formula  symmetry  system  theory  remark  result
hydroxyl-covered (0001) face of alpha-Al$_{2}$O$_{3}$ bearing 15.3 bridged OH groups per square nanometre  -  Ga atom (in Cl5Ga2; bonded to 3 Cl, and to 3 O of the surface) of the adsorbed product of the step O-H* + Ga2Cl6 → O-Ga2Cl5* + HCl, surface coverage 0.73 nm⁻²  r2SCAN+rVV10  the product may have lower forms  shortest Ga–Cl bond length 2.20 Å; longest Ga–Cl bond length 2.46 Å; d$_{min}$(Ga_ads–O_surf) 2.02 Å; d$_{max}$(Ga–O) to the surface 2.23 Å; vertical distance above the highest heavy atom of the adsorbate-free surface 1.5 Å
4H-SiC  -  boron at the silicon position neighboring magnesium at the silicon position ($\mathrm{B_{Si}}$–$\mathrm{Mg_{Si}}$), 4H polytype, charge +1, spin 1, on the quasi-cubic site of Si and the quasi-cubic site of Si, about C1 symmetry, nucleus: C with 3 Si at 1.86 to 1.87 Å and 1 Mg at 2.19 Å, 3.37 Å from the atom with the most spin  HSE  -  A(¹³C) principal value (smallest in magnitude) 2.48 MHz; middle principal component of the carbon-13 HFC tensor (ordered by magnitude) 3.80 MHz; largest-magnitude principal component of the carbon-13 HFC tensor 64.0 MHz; part of the ¹³C hyperfine constant a$_{iso}$ due to core-electron spin polarization -23.9 MHz
Rh-site Cr at the [1$\bar{1}$0] symmetric tilt Σ3 (111) grain boundary in CsCl-type RhAl  -  area per solute atom of 0.61 nm²  GGA-PBEsol  not checked against measurements; the fracture surfaces are metastable  Rice-Wang change in cleavage work per impurity atom (negative when embrittling), impurity at its minimum-energy site on either cleaved surface -0.77 eV
monoclinic As2Se3  P21/c  Bi on As's site, on the 4e site with 3 Se neighbours at a mean 2.43 Å  r2SCAN+rVV10  -  Q$_{Bader}$(Bi), q = 0 1.02 e
step 1,3-cyclohexadiene* → cyclo[CH$_{2}$CHCHCHCHCH]* + H* on Mo(110) bearing a precoverage of 1.8 CH$_{2}$CHCHCH$_{2}$ per nm²  -  1.12 nm² cell, chd: 1,3-cyclohexadiene  harmonic transition-state theory on rev-vdW-DF2  this method missed its lab check on clean surfaces' barriers; the layer has a lower arrangement that the search missed; any barrier to entering the layer is left out; may be too fast, as any rise to the separated fragments isn't counted  log10(s$_{r}$) at 300 °C, with s$_{r}$ the reactive sticking coefficient without blocking by the layer 0.0
amorphous indium gallium oxide with an atomic In:Ga ratio of 3:1  -  O atom (bonded to 2 In and 1 Ga; 3.35 Å from the defect) at interstitial H (charge -1; as a hydroxyl; nearest metals Ga at 2.3 Å, In at 2.7 Å, In at 2.8 Å, In at 2.9 Å and In at 3.1 Å)  HSE06 on r2SCAN geometries  such values missed their lab check; a learned potential made the glass; metals trap two of the electrons, and in HSE06 such forms are almost never as stable as charge +1; includes a lasting rearrangement of the glass  ¹⁷O NMR quadrupolar coupling parameter C_Q 4.77 MHz
additional tungsten atom in the amorphous LaAlO$_{3}$ matrix  -  q = +2, midgap Fermi level, mean over the most stable site in each supercell  r2SCAN+rVV10 on r2SCAN geometries  not checked against measurements; a learned potential made the glass  incorporation energy with respect to bulk W 2.56 eV; solution energy relative to an isolated W atom -5.79 eV
InGaZnO$_{4}$ (amorphous, low density, 5.24 g/cm³)  -  Ga atom (bonded to 4 O; 3.80 Å from the defect) at an O vacancy with one H 2.3 Å away (charge +1; as H on metal; the missing O was bonded to 1 In, 1 Ga and 1 Zn; the metals nearest to the vacant site are In at 2.1 Å, Zn at 2.4 Å, Ga at 3.3 Å, In at 3.5 Å and Zn at 3.7 Å)  HSE06 on r2SCAN geometries  such values missed their lab check; a learned potential made the glass; includes a lasting rearrangement of the glass; the sign means little, as η is near 1  ⁷¹Ga C_Q -13.6 MHz